DFT results

compound & system & theory & remark & result \\
\hline
hydrogen-terminated 4H-SiC(000-1) with one C-H bond per top-layer C atom & etch step (*Si)3CH + H2O(g) → (*Si)3C(OH) + H2(g) (H2O replacing H), simulation cell of 0.98 nm² & HSE06-D3(BJ)//r2SCAN+rVV10 & r2SCAN+rVV10 missed its lab check on barriers; a lower path may exist; on the hexagonally stacked one of this polytype's two terraces & energy barrier from the adsorbed reactants to the transition state 4.67 eV; saddle-point energy relative to the separated-reactant asymptote 4.51 eV; reverse activation energy relative to the adsorbed products 3.03 eV; overall energy barrier (largest increase from any state to a subsequent one, including desorption) 4.67 eV \\
zircon-type hafnium silicate & B_i & r2SCAN with HSE06 band edges & a lower state may be missing; an unsure finite-size correction; the host's gap may be too narrow & (3+/+) thermodynamic transition level above the valence band edge 4.35 eV; (3+/+) thermodynamic transition level below the conduction band edge 2.89 eV \\
gaseous AsCl2 & name: arsenic dichloride & ωB97X-D3(BJ) & - & distance from central As to ligand Cl 2.151 angstrom; Cl–As–Cl angle 100 ° \\
amorphous oxide of In and Ga in the atomic ratio 1:1 & 36 Ga atoms, pristine, quenched model 4 & DFT-r2SCAN & not checked against measurements; a learned potential made the glass & σ of the initial-state Ga 1s CLS over atoms 0.23 eV; initial-state min(EB) − ⟨EB⟩ for Ga 1s -0.41 eV; max. initial-state Ga 1s BE shift (vs. the mean of these Ga atoms) 0.55 eV \\
amorphous oxide of Ga and Zn in the atomic ratio 1:1 & O atom (bonded to 1 Ga and 3 Zn; 2.76 Å from the defect) at interstitial H (charge -1; as a hydroxyl; nearest metals Zn at 2.5 Å, Ga at 2.6 Å, Zn at 2.6 Å, Zn at 2.6 Å and Zn at 2.6 Å) & DFT-r2SCAN & such values missed their lab check; a learned potential made the glass; it may ionize in a larger cell; metals trap two of the electrons, and in HSE06 such forms are almost never as stable as charge +1; includes a lasting rearrangement of the glass & electric quadrupole coupling constant C_Q of the O-17 nucleus -2.36 MHz; EFG asymmetry parameter η 0.61 \\
adsorbed SiHCl on the Ni-terminated (100) surface of δ-Ni2Si (axis convention b < a < c) & - & rev-vdW-DF2 & - & net charge of the adsorbed species by Bader analysis 0.16 e; Δφ on adsorption at 1.05 nm² per adsorbate 0.23 eV; upper end of the adsorbate's harmonic vibrational spectrum 1513 cm⁻¹ \\
O-site N dopant in low-density a-InGaZnO4 (5.53 g/cc) & O site with Ga–O = 1.87 Å and In–O = 2.11, 2.24, 2.42 Å before defect formation & HISS & a learned potential made the glass; not checked against measurements, and a related check on crystals missed; one site in one model; includes a lasting rearrangement of the glass & (+/−) thermodynamic transition level below the conduction band edge 1.10 eV; (+/−) thermodynamic transition level above the valence band edge 2.20 eV \\
gaseous AuMe(PMe3) & - & PBE0-D3(BJ) & - & Au-C bond distance, center to ligand 2.055 angstrom; Au-P bond distance, center to ligand 2.284 angstrom; IAO charge on the central Au 0.22 e; Q_Bader of the central Au -0.06 e \\
In-Ga-Zn oxide (amorphous, 4:1:1 metal atomic ratio) & In atom (bonded to 5 O and 1 H; to 6 O without the defect; 2.30 Å from the defect) at an O vacancy holding one H (charge +1; as H on metal; the missing O was bonded to 4 In; nearest metals In at 2.0 Å, In at 2.3 Å, In at 2.6 Å, In at 2.6 Å and In at 3.5 Å) & DFT-r2SCAN & such values missed their lab check, which had only other elements; a learned potential made the glass & ¹¹⁵In quadrupole coupling C_Q (eQV_zz/h) 122 MHz; EFG asymmetry parameter η 0.42 \\
the reaction Al(CH3CH(CH2)CH3)3Cl* + TiCl3* → Al(CH3CH(CH2)CH3)2Cl* + Ti(CH3CH(CH2)CH3)Cl3* on Al-terminated Al3Ti(110) & - & r2SCAN+rVV10//rev-vdW-DF2 & the same calculation in rev-vdW-DF2 missed its lab check; may include the slab's own magnetism; only an estimate, as no saddle converged & activation barrier from reactants adsorbed at infinite separation 0.76 eV \\
O2 adsorbed on Si-terminated tetragonal MoSi2(112) & - & rev-vdW-DF2 & this method missed its lab check; the surface itself rearranges; some starts fell apart, so it may be short-lived & adsorption energy E_ads (negative = bound) -2.32 eV; E_form using H2O gas and H2 gas as references 2.53 eV \\
gaseous W(CO)2(N2)⁻ & doublet, anion of: dicarbonyl(dinitrogen)tungsten & B2GP-PLYP-D3(BJ)//ωB97X-D3(BJ) & - & electronic energy difference E(quartet) − E(doublet) 0.84 eV \\